Calculated properties

When Al3Zn2Sn in P4/mmm is calculated with HSE, the calculated E_gap is 0.00 eV.
We ran HSE12 on HfPtNiSi2 in I-4m2 and found that its calculated E_gap is 0.00 eV.
We ran PBEsol+DMFT on Mo3Rh2Co in P-6m2 (4 GPa) and found that its calculated E_gap is 0.00 eV.
We ran mTASK on CaF2 in Fm-3m and found that its calculated E_gap is 11.27 eV. Experiment gives it a band gap of 12.0 eV (approximate value).